rhombohedral ScAuO₂ [R-3m, No. 166]
functional: BEEF-vdW
average volume per atom: 14 A^3/atom

monoclinic CdAlSiN₃ [P2₁, No. 4], biaxially strained by -1.5% in the (100) plane
functional: HSEsol
lowest ω_opt(Γ) (< 0 if imaginary): 119.6 cm^-1

hexagonal Ti₃InC₂ [P6₃/mmc, No. 194]
functional: GGA-PBEsol
density of states within about 0.4 eV of the Fermi energy: 0.323 states/eV per atom

Sc2GaN3 [Pmmm]
functional: MGGAC
calculated electronic band gap: 1.3 eV

tetragonal BaCaMg [I4mm, No. 107], +2% equibiaxial strain in (110), other strain components zero
functional: PET-OMat-S (machine-learned potential)
remark: without LO-TO splitting
highest optical phonon frequency at Γ: 165 cm^-1

α-tin [Fd-3m, No. 227], biaxially strained by +1.2% in the (001) plane
functional: HSE
remark: doubtful
calculated electronic band gap: 0.2 eV
expt.: unstrained Sn (α (gray tin), Fd-3m): band gap = 0.0 eV (zero-gap)

rhombohedral WMoS₄ [R3m, No. 160]
functional: r2SCAN+rVV10
lattice constant a: 3.173 angstrom
lattice constant c: 37.30 angstrom
ρ: 6.248 g/cc
average distance from each atom to its closest neighbor: 2.405 angstrom

monoclinic magnesium orthostannate [C2/m, No. 12]
functional: r2SCAN+D3(BJ)
lowest ω_opt(Γ) (< 0 if imaginary): 173.9 cm^-1
average ε∞: 3.123
direction-averaged n(0): 1.767